DFT results

Ru2IrCo3Ni2 in Pmmm, -0.75% biaxial strain in the (001) plane by PET-OMat-S (machine-learned potential) -> average volume per atom 12 Å3/atom
Co3Pd in Pmmn by TASK -> net magnetization 1.5 μB/atom
PbHf₆As₂ in P3, no. 143 by hybrid DFT (HSE06) -> calculated energy gap 0.0 eV
MoNbSe₄ in R3m, no. 160 by DFT (LDA) -> DOS near EF (about ±0.4 eV) 0.399 states/eV per atom
Li₁₂As₂BiP in Imm2, no. 44, under uniaxial strain of -3.6% in the [010] direction by hybrid DFT (HSE06) -> calculated direct gap Eg,dir 1.937 eV
In₂NiIr₂Nb₃Mg in Amm2, no. 38 by HSE12s -> average volume per atom 16 Å3/atom
CuNiLa₂ in Amm2, no. 38 by PET-OMat-S (machine-learned potential) -> average volume per atom 24 Å3/atom
AgNi₄ in I4/m, no. 87 by EAM (force field) -> Hill shear modulus 38.33 GPa, Hill Young's modulus EH 104.0 GPa, elastic constant C11 163.2 GPa, elastic constant C12 85.32 GPa, elastic constant C13 112.6 GPa, elastic constant C33 147.6 GPa
CuBaAs in I4₁md, no. 109 by hybrid DFT (HSE06) (remark: doubtful) -> calculated energy gap 0.8 eV
BiIn₄Ag₂SbS₄ in C222, no. 21 by PET-MAD-S 1.6+D3(BJ) (machine-learned potential) -> average volume per atom 28 Å3/atom
SnNiLuLi in F-43m, no. 216 by DFT (PBEsol) -> unit-cell parameter a 6.379 Å, calculated density 9.196 g/cm³, mean distance to the closest neighbouring atom 2.762 Å
lutetium sulfide in Pnma, no. 62, under uniaxial strain of +1% in the [001] direction by DFT (r2SCAN) -> longest S bond length in the first coordination shell 2.806 Å, average lateral strain -0.260 %